First-principles data

## Zn₂SnTe₂Se₂ (P2)
DFT-PBEsol results
shear modulus (Hill average): 19.90 GPa
Young's modulus (Hill average): 50.84 GPa
highest zone-centre vibration of the computed cell: 211.8 cm⁻¹
energy of mixing from Zn2SnSe4 and Zn2SnTe4 in the P-42m structure: 14.63 meV/atom
Poisson's ratio (Hill average): 0.278
longitudinal speed of sound in a polycrystal: 3.386 km/s

## LaAuGa₂ (R3̄m)
PET-MAD-S 1.6 (machine-learned potential) results
shear modulus (Hill average): 37.57 GPa
Young's modulus (Hill average): 97.12 GPa
elastic constant C11: 155.9 GPa
elastic constant C12: 64.64 GPa
elastic constant C13: 44.05 GPa
elastic constant C33: 104.8 GPa

## Cs2NaAuO (P4/mmm)
DFT-PBEsol results
shear modulus (Hill average): 11.08 GPa
Young's modulus (Hill average): 28.02 GPa
elastic constant C11: 40.08 GPa
elastic constant C12: 7.11 GPa
elastic constant C13: 8.74 GPa

## BaSrN₆Cl₂ (Pm)
N12 results
shear modulus (Hill average): 19.64 GPa
Young's modulus (Hill average): 50.26 GPa
highest zone-centre vibration of the computed cell: 2323 cm⁻¹
energy of mixing from BaN3Cl and SrN3Cl in the P21/m structure: 5.740 meV/atom
Poisson's ratio (Hill average): 0.279
longitudinal speed of sound in a polycrystal: 4.277 km/s

## CuPd₂Sn (P4/mmm)
PET-OMAD-S (machine-learned potential) results
shear modulus (Hill average): 47.50 GPa
Young's modulus (Hill average): 129.2 GPa
highest zone-centre vibration of the computed cell: 221.5 cm⁻¹
Poisson's ratio (Hill average): 0.360
longitudinal speed of sound in a polycrystal: 4.461 km/s
transverse speed of sound in a polycrystal: 2.088 km/s

## CsGaSe2 (C2/c)
PET-OMAD-S (machine-learned potential) results
shear modulus (Hill average): 7.53 GPa
Young's modulus (Hill average): 19.00 GPa
Poisson's ratio (Hill average): 0.262
longitudinal speed of sound in a polycrystal: 2.275 km/s
transverse speed of sound in a polycrystal: 1.292 km/s
elastic Debye temperature: 133.1 K

## TiZrPtS₆ (P3m1)
rVV10 results
shear modulus (Hill average): 27.52 GPa
Young's modulus (Hill average): 68.32 GPa
elastic constant C11: 144.2 GPa
elastic constant C12: 38.05 GPa
elastic constant C13: 16.61 GPa

## MgLu₃N (Pm3̄m)
DFT-HSE06 results
shear modulus (Hill average): 54.82 GPa
Young's modulus (Hill average): 135.3 GPa
elastic constant C11: 132.7 GPa
elastic constant C12: 60.61 GPa
elastic constant C44: 72.61 GPa
Poisson's ratio (Hill average): 0.234